{"compound": "HfSeTe", "system": "Cl substituting for Te in a sheet, 8.33% Cl", "method": "GGA-PBE", "distance between the outermost atomic planes [Å]": 3.418, "average nearest-neighbor distance at the 3-coordinate dopant site [Å]": 2.707, "ΔA_atom/A_atom [%]": -0.803}